Computed values

compound & space group & case & method & remark & result \\
\hline
clean (010)-oriented β-Ga$_{2}$O$_{3}$ slab & - & ligand transfer O* + SiF4 → O-SiF3* + F*, which hands F to a top Ga atom (originally bonded to 3 O), 1.37 nm² cell & rev-vdW-DF2//r2SCAN+rVV10 & not checked against measurements; the surface is metastable, as it has a lower form & adsorption energy before reaction (negative if bound) -1.59 eV; reaction energy (from the separated reactants to the product) -1.74 eV; reaction energy (from the separated reactants to the product, at the best site found) -2.15 eV \\
O at the Ru(0001)/Ta-terminated WC-type TaN(0001) coincidence interface & - & one solute atom per 1.01 nm², matched at 16:13 surface cells, rotated by 13.9°, TaN strained by 2.2% and 2.2% & r²SCAN & not checked against measurements; an idealized interface, with no sites tried inside the TaN; the host has moments that may be an artifact; the conductor would break within itself first & free-surface segregation energy from an interstitial site in bulk Ru (negative if bound) (solute on the Ru fracture surface) -4.34 eV \\
Pca2_1 ZrO$_{2}$ (100) slab in vacuum (8 cation layers) & - & polar axis c, in-plane lattice relaxed, with areas as cut, bare & LDA on r2SCAN+rVV10 geometries & not checked against measurements & energy of the crystal that it was cut from relative to the bulk monoclinic (P21/c) phase 40.1 meV per cation \\
gas-phase reaction BCl2(NH2) → BCl(NH2) + Cl & - & - & a collision-limit estimate on r2SCAN-D4//PBE0-D3(BJ) & not checked against measurements & log10 of an upper bound on the high-pressure rate constant in s⁻¹ (200 °C) -36.8; log10 of an upper bound on the high-pressure rate constant in s⁻¹ (300 °C) -27.4; log10 of an upper bound on the high-pressure rate constant in s⁻¹ (400 °C) -20.7 \\
adsorbed layer of C atoms on Rh(211) & - & 1.07 nm² cell & RPBE//rev-vdW-DF2 & a forced packing, past saturation & mean formation energy per adsorbate (16.9 per nm², against CH4(g) and H2(g)) 3.31 eV \\
amorphous SiO$_{2}$ with a methylated surface, used as a model of SiOCH, having 2.8 Si-CH$_{3}$ and 1.4 OH per square nanometer & - & bis(diethylamino)silane adsorbed, 1.45 nm² cell & transition-state theory on rev-vdW-DF2//r2SCAN+rVV10 & not checked against measurements; one patch of a glass that a learned potential made; the slab may have a lower form & Arrhenius activation energy of molecular desorption (250 °C) 0.86 eV; log10 of the rate constant of molecular desorption in s⁻¹ (150 °C) 9.3; log10 of the rate constant of molecular desorption in s⁻¹ (250 °C) 11.3; log10 of the rate constant of molecular desorption in s⁻¹ (350 °C) 12.6 \\
3C-SiC & - & substitutional B on the C site, 3C polytype, charge +1, spin 1, about C3v symmetry, nucleus: Si with 4 C at 1.88 to 1.89 Å, 3.64 Å from the atom with the most spin, mean of 3 alike & PBEsol on HSE06 geometries & the ground state is unsure & net spin on the atom (in its Voronoi cell) 0.001 electrons \\
trigonal Ta$_{2}$N & P$\bar{3}$m1 & randomly distributed B_N substitutional defects, 12.1 per 100 lattice sites, or 36% of the N sites & r2SCAN on PBEsol geometries & - & density of states at the Fermi level 0.33 states/(eV atom) \\
HCl adsorbed on bare monoclinic WO3(001) & - & coverage 0.92 per nm², intact & rev-vdW-DF2//r2SCAN+rVV10 & not checked against measurements & adsorption energy (negative if bound) -0.54 eV \\
hexagonal LuRh$_{3}$B$_{2}$ & P6/mmm & r2SCAN structure & r²SCAN & - & product ρλ of resistivity and mean free path (constant mean free path, along a) 31.3 ×10⁻¹⁶ Ω m²; product ρλ of resistivity and mean free path (constant mean free path, along c) 5.72 ×10⁻¹⁶ Ω m²; product ρλ of resistivity and mean free path (constant mean free path, from the conductivity's mean over directions) 12.6 ×10⁻¹⁶ Ω m² \\
bare (0001) face of cobalt & - & reaction WCl5 → WCl4* + Cl*, 0.84 nm² cell, gas at 10 Pa & transition-state theory on rev-vdW-DF2//r2SCAN+rVV10 & this method missed its lab check on sticking probabilities; its electronic state is in doubt; the product can fall back, so it assumes a further step that takes 1 s & log10 of the net rate per site in s⁻¹, ignoring competing reactions (150 °C) 4.1; log10 of the net rate per site in s⁻¹, ignoring competing reactions (250 °C) 3.9; log10 of the net rate per site in s⁻¹, ignoring competing reactions (350 °C) 3.6; log10 of the net rate per site in s⁻¹, ignoring competing reactions (450 °C) 3.1 \\
In on Ga's site in free-standing monolayer GaSe & - & - & HSE & the defect holds the carrier little better than the perfect sheet does; the carrier is lower when delocalised; such values missed their lab check & transition level above valence band (0/-1) 3.23 eV; transition level below conduction band (0/-1) -0.38 eV; transition level relative to the vacuum level (0/-1) -3.08 eV \\